{"formula": "trigonal HfO₂", "sg": "P-3m1", "case": "[11-20]–[0001] shear strain: +1.8%", "xc": "PBE+D3(BJ)", "average distance from each atom to its closest neighbor [angstrom]": 2.098, "minimum first-shell coordination distance d_min of Hf [angstrom]": 2.098, "longest Hf bond length in the first coordination shell [angstrom]": 2.099}